1. non-crystalline Ga-Zn oxide of metal composition Ga:Zn = 1:1, O atom (neighbours Ga at 1.85 Å (which has 4 O), Zn at 1.94 Å (4 O), Zn at 1.98 Å (4 O), Zn at 2.27 Å (3 O); 4.71 Å from the defect) at an O vacancy holding one H (charge 0; as H on metal; the missing O was bonded to 1 Ga and 3 Zn; nearest metals Zn at 1.9 Å, Zn at 2.1 Å, Ga at 2.1 Å, Zn at 3.0 Å and Ga at 3.3 Å): r²SCAN (remark: not checked against measurements; a learned potential made the glass; the structure isn't a minimum in HSE06; it may ionize in a larger cell; this form is never the stable one in HSE06) ¹⁷O isotropic hfcc -112 MHz, principal value of A(¹⁷O) with the smallest magnitude -106 MHz, principal ¹⁷O hyperfine coupling constant of intermediate magnitude -106 MHz, principal ¹⁷O hyperfine coupling constant of largest magnitude -126 MHz
2. amorphous Ga2O3, O atom (neighbours Ga at 1.87 Å (which has 3 O), Ga at 1.95 Å (5 O), Ga at 1.95 Å (4 O); 1.91 Å from the defect) at an O vacancy with one H 3.0 Å away (charge 0; as H on metal; the missing O was bonded to 3 Ga; the metals nearest to the vacant site are Ga at 1.2 Å, Ga at 1.8 Å, Ga at 2.5 Å, Ga at 3.1 Å and Ga at 3.2 Å): LAK on r²SCAN geometries (remark: not checked against measurements; a learned potential made the glass; this form is never the stable one in HSE06) ¹⁷O isotropic hfcc -38.8 MHz, principal value of A(¹⁷O) with the smallest magnitude -24.0 MHz, principal ¹⁷O hyperfine coupling constant of intermediate magnitude -24.5 MHz, principal ¹⁷O hyperfine coupling constant of largest magnitude -67.9 MHz
3. amorphous In-Ga-Zn oxide (In:Ga:Zn = 1:3:6), O atom (neighbours Ga at 1.82 Å (which has 3 O), Zn at 2.06 Å (5 O), In at 2.10 Å (5 O); 3.1 Å from the defect) at an O vacancy holding one H (charge 0; as H on metal; the missing O was bonded to 1 In, 2 Ga and 1 Zn; nearest metals Zn at 1.7 Å, Ga at 1.9 Å, Ga at 2.3 Å, In at 2.7 Å and Ga at 3.2 Å): r²SCAN (remark: not checked against measurements; a learned potential made the glass; it may ionize in a larger cell; this form is never the stable one in HSE06) ¹⁷O isotropic hfcc -70.4 MHz, principal value of A(¹⁷O) with the smallest magnitude -60.7 MHz, principal ¹⁷O hyperfine coupling constant of intermediate magnitude -61.0 MHz, principal ¹⁷O hyperfine coupling constant of largest magnitude -89.5 MHz
4. non-crystalline Ga-Zn oxide of metal composition Ga:Zn = 5:1, O atom (neighbours Ga at 1.84 Å (which has 4 O), Ga at 1.85 Å (4 O), Ga at 1.92 Å (5 O); 2.44 Å from the defect) at interstitial H (charge 0; as unbonded H; nearest metals Zn at 2.4 Å, Ga at 2.6 Å, Ga at 2.7 Å, Ga at 2.7 Å and Ga at 2.8 Å): LAK on r²SCAN geometries (remark: a learned potential made the glass; this form is never the stable one in HSE06) ¹⁷O isotropic hfcc -32.4 MHz, principal value of A(¹⁷O) with the smallest magnitude -25.9 MHz, principal ¹⁷O hyperfine coupling constant of intermediate magnitude -26.3 MHz, principal ¹⁷O hyperfine coupling constant of largest magnitude -45.0 MHz
5. amorphous Ga-Zn oxide (Ga:Zn = 2:1), O atom (neighbours Ga at 1.86 Å (which has 3 O), Ga at 1.87 Å (4 O), Ga at 2.06 Å (5 O); 2.69 Å from the defect) at an O vacancy with one H 3.6 Å away (charge 0; as H on metal; the missing O was bonded to 2 Ga and 1 Zn; the metals nearest to the vacant site are Ga at 1.6 Å, Ga at 1.8 Å, Zn at 2.1 Å, Ga at 3.2 Å and Ga at 3.3 Å): HSE06 on r²SCAN geometries (remark: not checked against measurements; a learned potential made the glass; this form is never the stable one in HSE06) ¹⁷O isotropic hfcc -48.8 MHz, principal value of A(¹⁷O) with the smallest magnitude -35.0 MHz, principal ¹⁷O hyperfine coupling constant of intermediate magnitude -35.7 MHz, principal ¹⁷O hyperfine coupling constant of largest magnitude -75.6 MHz